Calculated properties

| Formula | Case | Functional | Remark | Result |
|---|---|---|---|---|
| free-standing HfO2 slab (parent phase: monoclinic P21/c, orientation: (001), cation layers: 6) | 2 O replaced by NH on each surface per 26 Å² cell | PBEsol on r²SCAN+rVV10 geometries | not checked against measurements | surface energy γ (mean of both faces, relative to the crystal and free NH3 and H2O at 0 K) 2.8 J m⁻²; relative energy ΔE with the bulk m-phase (P21/c) and isolated NH3 and H2O at 0 K as reference states 769.0 meV per cation; ΔE per O → NH substitution vs. the bare slab (NH3 in, H2O out, negative if favorable) 0.909 eV |
| amorphous Al2O3 with 7.2 OH per nm² | reaction [C6H13S]* + Mo(CO)6 → [C6H13S]Mo(CO)5* + CO at a full inhibitor layer of hexanethiol (bound by HexSH + OH* → C6H13S* + H2O; 4.5 per nm²), less one molecule per cell,, 1.11 nm² cell, gas at 10 Pa | transition-state theory on HSE06-D3(BJ)//r²SCAN+rVV10 | not checked against measurements; one patch of a glass that a learned potential made; the slab has a lower form; with estimated vibrations | activation energy of the reaction from the adsorbed state, from the local Arrhenius slope at 250 °C 2.50 eV; log10 of the rate constant from the adsorbed state in s⁻¹ at 250 °C -11.9; log10 of the reverse rate constant in s⁻¹ at 250 °C 2.6; log10 of the reactive sticking coefficient at 250 °C -23.8 |